Compound & System & Method & Remark & Result \\
\hline
HfCp2Cl2 adsorbed on Si(100)-(2×1), with one H on each dimer atom & undissociated, 0.85 molecules/nm² & r2SCAN+rVV10 & - & minimum nonbonded Hf(ads)···H(surf) distance 3.27 angstrom; largest adsorption-induced change in Hf-C bond length 0.029 angstrom; largest adsorption-induced change in Hf-Cl bond length 0.015 angstrom; largest change in d(C–C) from the free to the adsorbed molecule 0.013 angstrom \\
adsorbate-free amorphous HfO$_{2}$ & tetrakis(ethylmethylamido)hafnium adsorbed, slab cell with a surface area of 1.19 nm² & r2SCAN+rVV10 & crowded by its periodic images; one patch of a glass that a learned potential made; the adsorbed molecule has a nearly broken bond & change in the cell's dipole moment on adsorption (positive if its positive end points outward) 0.28 e Å; zero-point energy correction to the adsorption energy 0.07 eV; harmonic-limit adsorption entropy at 250 °C, 1 bar -277 J/(mol K) \\
a-InZnO (In:Zn = 1:3) & O atom (bonded to 1 In and 3 Zn at 1.99 to 2.07 Å), sample 1, generated by quenching, no defect introduced & HSE06 on r2SCAN geometries & such values missed their lab check; a learned potential made the glass & ¹⁷O NMR quadrupolar coupling parameter C_Q -3.03 MHz \\
gaseous MoMeCl2 & name: dichloro(methyl)molybdenum & CCSD(T)//ωB97X-D3(BJ) & not checked against measurements & ionisation energy (vertical) 8.57 eV; IE_ad 8.39 eV; vertical electron affinity EA_v 1.44 eV; AEA 2.14 eV; VDE of the anion 2.65 eV \\